Calculations on Mo1 N4 W1 (No. 187) with DFT-HSE06 yield a lattice constant a of 2.893 Å, a lattice constant c of 15.45 Å, a density of 9.957 g/cm³, a mean distance to the nearest neighbour of 1.623 Å, a shortest distance from W to its first shell of neighbours of 2.078 Å and a longest distance from W to its first shell of neighbours of 2.080 Å.

With HSE06+D3(BJ), we obtain for S8 Sn2 Ti1 V1 (No. 164) a magnetic moment of 0.08 μB/atom.

Calculations on C2 N4 Ti3 Zr3 (No. 25) (uniaxial strain ∥ [010]: -1.2%) with OFR2 yield a density of states within about 0.4 eV of the Fermi level of 0.335 states/eV per atom.

Calculations on Ta3Pd2PtIn3 (P-62m) with MACE-MPA-0 (machine-learned potential) yield a lowest optical phonon at the zone centre (negative if imaginary) of 53.44 cm⁻¹.

Calculations on Cd1 Mn1 S2 (No. 8) with DFT (LDA) yield a calculated band gap of 0.94 eV. Experiment gives Mn0.5Cd0.5S (alloy) an optical gap of 2.24 eV (powder, direct-gap plot, (αhν)^2, diffuse reflectance Tauc plot).

Calculations on LaSc3As4Se4 (Pm) with DFT-PBEsol yield a volume of 20.5 Å³/atom.

With MACE-MPA-0 (machine-learned potential), we obtain for EuMgSb (I4/mmm) a lowest optical phonon at the zone centre (negative if imaginary) of 54.58 cm⁻¹.

Calculations on Ag6 Hf1 Mg3 Ti2 (No. 65) (uniaxial strain ∥ [100]: -2%) with DFT-r2SCAN yield a calculated band gap of 0.00 eV.